DFT results

Within DFT-PBEsol, the (010) surface of MoMn (Cmmm) (8.5 Å film) is found to have a mean nearest-neighbour (NN) spacing of 2.540 Å, a film thickness (nucleus to nucleus) of 6.361 Å and a shortest interatomic distance d_min of 2.517 Å.
The (001) surface of W3Ge2Si4 (C2/m) (18.0 Å film) was studied in DFT-PBEsol, where its mean nearest-neighbour (NN) spacing equals 2.568 Å, its film thickness (nucleus to nucleus) equals 17.19 Å and its shortest interatomic distance d_min equals 2.494 Å.
Within DFT-PBE, zincblende zinc telluride (1 1 0) (8.7 Å film) is found to have a mean nearest-neighbour (NN) spacing of 2.621 Å, a film thickness (nucleus to nucleus) of 6.968 Å and a shortest interatomic distance d_min of 2.613 Å.
Within DFT-PBEsol, Fe4Ni (0 1 0) (Fmmm) (7.8 Å film) is found to have a mean nearest-neighbour (NN) spacing of 2.402 Å, a film thickness (nucleus to nucleus) of 5.897 Å and a shortest interatomic distance d_min of 2.373 Å.
A sheet of MoW2Se3Te3 was studied in DFT-PBEsol, where its mean nearest-neighbour (NN) spacing equals 2.586 Å, its thickness t measured between outermost atomic centres equals 3.480 Å, its cell length a equals 5.857 Å, its average bond length from W to its 6 closest atoms equals 2.618 Å and its average bond length from Mo to its 6 closest atoms equals 2.615 Å.
Co2Cu2Al (1 1 0) (Imm2) (8.3 Å film) was studied in DFT-PBEsol, where its mean nearest-neighbour (NN) spacing equals 2.423 Å, its film thickness (nucleus to nucleus) equals 6.657 Å and its shortest interatomic distance d_min equals 2.342 Å.
BeSnP2 (1 1 0) (I-42d) (7.6 Å film) was studied in DFT-PBEsol, where its mean nearest-neighbour (NN) spacing equals 2.223 Å, its film thickness (nucleus to nucleus) equals 6.249 Å and its shortest interatomic distance d_min equals 2.111 Å.
AlIn5N6 (10-10) (P31m) (5.3 Å film) was studied in DFT-PBE, where its mean nearest-neighbour (NN) spacing equals 2.030 Å, its film thickness (nucleus to nucleus) equals 3.727 Å and its shortest interatomic distance d_min equals 1.928 Å.
Al2CS (11-20) (R3m) (6.9 Å film) was studied in DFT-PBE, where its mean nearest-neighbour (NN) spacing equals 2.007 Å, its film thickness (nucleus to nucleus) equals 5.622 Å and its shortest interatomic distance d_min equals 1.853 Å.
Within DFT (LDA), TiCo2Mn (1 1 0) (Fm-3m) (6.0 Å film) is found to have a mean nearest-neighbour (NN) spacing of 2.379 Å, a film thickness (nucleus to nucleus) of 4.174 Å and a shortest interatomic distance d_min of 2.305 Å.
The (110) surface of HfSnS4 (Imma) (10.2 Å film) was studied in DFT-PBEsol, where its mean nearest-neighbour (NN) spacing equals 2.444 Å, its film thickness (nucleus to nucleus) equals 8.578 Å and its shortest interatomic distance d_min equals 2.392 Å.
Within DFT-PBEsol, a (11-20) film of Cd2PCl (about 9 Å thick (on the ordered crystal's own axes), with As for the outermost P) is found to have a mean nearest-neighbour (NN) spacing of 2.509 Å, a thickness t measured between outermost atomic centres of 7.610 Å and a nearest-neighbour separation between a substitutional atom and the host film of 2.498 Å.
Within DFT-PBEsol, wurtzite indium monoantimonide (10-10) (15.9 Å film) is found to have a mean nearest-neighbour (NN) spacing of 2.803 Å, a film thickness (nucleus to nucleus) of 13.90 Å and a shortest interatomic distance d_min of 2.750 Å.
Within DFT-PBEsol, the (001) surface of Pt3Pd2 (C2/m) (4.4 Å film) is found to have a mean nearest-neighbour (NN) spacing of 2.671 Å, a film thickness (nucleus to nucleus) of 3.318 Å and a shortest interatomic distance d_min of 2.662 Å.
Within DFT-PBEsol, CdZnAsI (11-20) (R3m) (4.4 Å film) is found to have a mean nearest-neighbour (NN) spacing of 2.462 Å, a film thickness (nucleus to nucleus) of 3.261 Å and a shortest interatomic distance d_min of 2.332 Å.
ZrTiN2 (10-10) (R-3m) (4.5 Å film) was studied in DFT (LDA), where its mean nearest-neighbour (NN) spacing equals 1.981 Å, its film thickness (nucleus to nucleus) equals 3.370 Å and its shortest interatomic distance d_min equals 1.881 Å.
Within DFT (LDA), Ag2HgSiTe4 (1 0 0) (I-42m) (15.5 Å film) is found to have a mean nearest-neighbour (NN) spacing of 2.590 Å, a film thickness (nucleus to nucleus) of 15.66 Å and a shortest interatomic distance d_min of 2.454 Å.
hafnium(IV) silicate (1 1 0) (I4_1/amd) (4.7 Å film) was studied in DFT-PBEsol, where its mean nearest-neighbour (NN) spacing equals 1.728 Å, its film thickness (nucleus to nucleus) equals 4.223 Å and its shortest interatomic distance d_min equals 1.644 Å.
Within rev-vdW-DF2, a sheet of carbon (R-3m) (5 layers) is found to have a mean nearest-neighbour (NN) spacing of 1.423 Å, a thickness t measured between outermost atomic centres of 13.61 Å and an average interlayer spacing of 3.403 Å.
Within PBE+D3(BJ), a sheet of ZrTiSe2Te2 (Pm) (2 layers) is found to have a mean nearest-neighbour (NN) spacing of 2.652 Å, a thickness t measured between outermost atomic centres of 9.723 Å and an average interlayer spacing of 6.302 Å.
Within DFT-r2SCAN, SnGeTe2 (0 1 0) (Cm) (8.6 Å film) is found to have a mean nearest-neighbour (NN) spacing of 2.827 Å, a film thickness (nucleus to nucleus) of 6.629 Å and a shortest interatomic distance d_min of 2.752 Å.
Within DFT-PBE, a (100) film of Al2Cu (about 9 Å thick, with Ir for the outermost Al) is found to have a mean nearest-neighbour (NN) spacing of 2.390 Å, a thickness t measured between outermost atomic centres of 7.108 Å and a nearest-neighbour separation between a substitutional atom and the host film of 2.348 Å.
NbMoN2 (11-20) (P-6m2) (4.4 Å film) was studied in DFT-PBE, where its mean nearest-neighbour (NN) spacing equals 2.020 Å, its film thickness (nucleus to nucleus) equals 2.938 Å and its shortest interatomic distance d_min equals 1.989 Å.
Ti2PdZn (1 1 0) (P4/mmm) (9.0 Å film) was studied in DFT-PBEsol, where its mean nearest-neighbour (NN) spacing equals 2.680 Å, its film thickness (nucleus to nucleus) equals 7.521 Å and its shortest interatomic distance d_min equals 2.621 Å.
alpha-lithium aluminium oxide (11-20) (7.0 Å film) was studied in DFT-PBEsol, where its mean nearest-neighbour (NN) spacing equals 1.869 Å, its film thickness (nucleus to nucleus) equals 5.618 Å and its shortest interatomic distance d_min equals 1.767 Å.
W2Mo (1 1 0) (Cmme) (3.8 Å film) was studied in DFT (LDA), where its mean nearest-neighbour (NN) spacing equals 2.449 Å, its film thickness (nucleus to nucleus) equals 2.247 Å and its shortest interatomic distance d_min equals 2.306 Å.
Within r2SCAN+D3(BJ), a sheet of β-gallium monosulfide (1 layer) is found to have a mean nearest-neighbour (NN) spacing of 2.327 Å, a thickness t measured between outermost atomic centres of 4.582 Å and a cell length a of 3.578 Å.
The (0001) surface of trigonal Te (P3121) (17.9 Å film) was studied in DFT-PBE (remark: doubtful), where its mean nearest-neighbour (NN) spacing equals 2.952 Å and its shortest interatomic distance d_min equals 2.907 Å.
rocksalt magnesium selenide (0 0 1) (Fm-3m) (13.6 Å film) was studied in DFT-r2SCAN, where its mean nearest-neighbour (NN) spacing equals 2.684 Å, its film thickness (nucleus to nucleus) equals 11.12 Å and its shortest interatomic distance d_min equals 2.612 Å.
Within DFT-PBEsol, the (100) surface of CoNi2 (C2/m) (12.0 Å film) is found to have a mean nearest-neighbour (NN) spacing of 2.418 Å, a film thickness (nucleus to nucleus) of 9.956 Å and a shortest interatomic distance d_min of 2.408 Å.
Within DFT-PBEsol, Zn2SeS (1 0 0) (Pmn2_1) (7.8 Å film) is found to have a mean nearest-neighbour (NN) spacing of 2.301 Å, a film thickness (nucleus to nucleus) of 6.367 Å and a shortest interatomic distance d_min of 2.241 Å.
Within DFT-r2SCAN, metallic silver (0001) (R-3m) (14.2 Å film) is found to have a mean nearest-neighbour (NN) spacing of 2.887 Å, a film thickness (nucleus to nucleus) of 11.92 Å and a shortest interatomic distance d_min of 2.887 Å.